When RuCoRh (P3m1, #156) is calculated with SCAN, the total density of states (TDOS) at EF is 1.024 states/eV per atom, the average vF is 4.295 10⁵ m/s, the spin polarisation near the Fermi level is -11.24 % and the maximum atom-resolved spin moment is 1.918 μ_B.
When manganese (Fm-3m, #225) is calculated with GGA-PBE, the total density of states (TDOS) at EF is 1.452 states/eV per atom and the average vF is 4.244 10⁵ m/s.
When ordered Mg₀.₇₅Hg₀.₂₅ (P6₃/mmc, #194) is calculated with r²SCAN (remark: doubtful: the k-mesh, or the interpolation on it, may be too coarse), the total density of states (TDOS) at EF is 0.310 states/eV per atom.
When Zr₃S (R-3c, #167) is calculated with LDA, the total density of states (TDOS) at EF is 0.536 states/eV per atom.
When Ti₄Al₂CN (P-3m1, #164) is calculated with GGA-PBEsol, the total density of states (TDOS) at EF is 0.497 states/eV per atom.
When IrNiSi (F-43m) (on the lattice of CoNiSi) is calculated with GGA-PBE, the total density of states (TDOS) at EF is 0.694 states/eV per atom and the average vF is 4.056 10⁵ m/s.
We ran PW91 on Si₂CGe (R3m, #160) and found that its total density of states (TDOS) at EF is 0.214 states/eV per atom and its average vF is 6.794 10⁵ m/s.
We ran LDA on HgSnN₂ (P-6m2, #187) (remark: doubtful) and found that its total density of states (TDOS) at EF is 0.342 states/eV per atom.